formula; system; theory; remark; activation energy from the adsorbed state [eV]; ETS − E_separated reactants [eV]
uncovered monoclinic HfO2 (001); etch step Br2(g) → Br (on 1 Hf and 1 O) + Br (on 2 Hf), with the surface's Hf-O formed, and Hf-O parted (Br2 breaking its Br-Br bond), 1.06 nm² surface cell; RPBE//r²SCAN+rVV10; "not checked against measurements; a higher saddle may lie on the way; the saddle covers only a later part of the step; the surface is metastable, as it has a lower form"; 0.38; 0.04